DFT results

[PBEsol] MoCoCu2 in P4/mmm: D_calc = 9.608 g/cc, mean nearest-neighbour distance = 2.433 Å, a-axis length = 3.441 Å, cell length c = 4.116 Å, mean Cu-site bond distance (CN = 12) = 2.599 Å
[HSE06] Sr3Mg3SeTeS4 in C2: D_calc = 3.818 g/cc, mean nearest-neighbour distance = 2.754 Å, a-axis length = 7.105 Å, b lattice parameter = 12.27 Å, cell length c = 13.60 Å, lattice parameter β (conventional cell) = 100.0 deg